DFT (PBEsol) gives the Sc_Ti defect in Ti2CGe MAX phase (substitution level 1/16) a density of states within about 0.4 eV of the Fermi level of 0.415 states/eV per atom.
DFT (PBE) predicts that the Hf_Ca defect in CaBe2Ge2 (P4/nmm) (substitution level 1/8) has a density of states within about 0.4 eV of the Fermi level of 0.190 states/eV per atom.
DFT (PBEsol) gives the In_Ge defect in ordered Sn0.25Si0.625Ge0.125 (P3m1) (substitution level 1/4) (remark: doubtful) a density of states within about 0.4 eV of the Fermi level of 0.116 states/eV per atom.
revPBE gives Ti substituting for Sc in hcp Sc (P63/mmc) (1 in 36) a density of states within about 0.4 eV of the Fermi level of 1.677 states/eV per atom.